Relaxed structures from a DFT study of the aqueous cleavage of the Ge-Ge bond of GeH2(OH)-GeH3 (a cluster model of germanium) by water (helped by H3PO4); 3 further explicit waters

They can include metastable forms and fragments. Learned potentials proposed many of the starting structures.

The reactants' complex (2 Ge, 17 H, 9 O and 1 P atoms, singlet), relaxed in B3LYP-D4 in a continuum of water:
29
pbc="F F F"
O 1.966 -0.69 0.06
Ge 1.626 -1.387 1.739
Ge 0.01 -3.164 1.36
O 2.04 2.056 -0.044
O -2.356 0.31 -1.745
P -0.863 0.682 -1.485
O -0.502 1.451 -2.804
O -0.066 -0.669 -1.463
O -0.621 1.488 -0.244
O -1.843 0.52 2.012
O 1.916 2.399 -2.761
O -3.533 -0.724 0.29
H 2.196 0.268 0.106
H 1.117 -0.208 2.593
H 2.991 -1.874 2.267
H 0.479 -4.031 0.176
H -1.376 -2.579 1.044
H -0.085 -4.043 2.622
H 1.056 1.995 0.028
H 2.331 2.683 0.635
H -2.841 -0.136 -0.956
H 0.44 1.843 -2.824
H 0.767 -0.688 -0.848
H -1.228 -0.08 2.461
H -1.323 0.896 1.261
H 2.102 2.395 -1.79
H 1.963 3.329 -3.031
H -2.966 -0.356 1.019
H -3.394 -1.684 0.32

The products' complex (2 Ge, 17 H, 9 O and 1 P atoms, singlet), relaxed in B3LYP-D4 in a continuum of water:
29
pbc="F F F"
O -0.624 1.754 0.238
Ge -1.727 0.877 -0.901
Ge 1.696 1.605 -3.486
O -1.349 1.276 2.78
O 2.002 -0.945 1.612
P 2.353 -0.328 0.202
O 1.877 1.169 0.194
O 1.526 -1.109 -0.882
O 3.808 -0.43 -0.043
O -0.441 -1.302 2.494
O -1.016 -0.783 -1.098
O -2.08 -2.553 0.705
H -3.035 -2.477 0.867
H -1.584 1.566 -2.251
H -3.107 0.741 -0.258
H 3.063 1.126 -2.97
H 1.123 2.664 -2.532
H 0.73 0.414 -3.575
H -0.791 1.74 3.422
H -1.033 0.34 2.79
H -0.902 1.639 1.189
H 0.873 1.367 0.206
H 0.518 -0.949 -0.943
H -1.048 -1.797 1.888
H -0.386 -1.834 3.303
H 1.035 -1.06 1.877
H -1.429 -1.437 -0.483
H 1.869 2.224 -4.886
H -1.921 -3.496 0.539

An intermediate (2 Ge, 17 H, 9 O and 1 P atoms, singlet), relaxed in B3LYP-D4 in a continuum of water:
29
pbc="F F F"
O -0.957 -2.201 0.829
Ge 0.723 -2.712 1.262
Ge 2.179 -0.236 -1.761
O -2.167 -0.381 2.354
O -0.878 -0.136 -1.104
P -1.328 1.268 -0.569
O -1.771 2.159 -1.777
O -2.691 1.039 0.173
O -0.273 1.916 0.277
O 1.631 -1.196 1.738
O 0.205 2.608 -3.405
O 0.179 0.769 2.496
H -0.967 -1.591 0.058
H 0.57 -3.528 2.539
H 1.432 -3.31 0.048
H 3.094 -0.247 -0.451
H 3.04 -1.27 -2.596
H 2.797 1.092 -2.387
H -2.802 -0.651 3.036
H -1.818 -1.205 1.914
H 0.173 -0.212 -1.377
H -1.024 2.35 -2.442
H -2.604 0.526 1.035
H 2.147 -0.838 0.986
H -0.731 0.359 2.647
H 0.033 2.275 -4.3
H 0.96 2.079 -3.085
H 0.055 1.297 1.615
H 0.793 -0.021 2.246
